Calculated properties

| formula | symmetry | system | method | Seebeck coefficient at 900 K (doping 1e+18 per cm³) [μV/K] | Seebeck coefficient at 900 K (doping 1e+19 per cm³) [μV/K] | Seebeck coefficient at 900 K (doping 1e+20 per cm³) [μV/K] | Seebeck coefficient at 900 K (doping 1e+21 per cm³) [μV/K] |
|---|---|---|---|---|---|---|---|
| SrPS4 | P-1 | holes | HSE06 + spin-orbit coupling | 660 | 463 | 271 | 111 |
| Ca3P6O6N8 | P-3, No. 147 | hole transport | r2SCAN + spin-orbit coupling | 713 | 515 | 316 | 121 |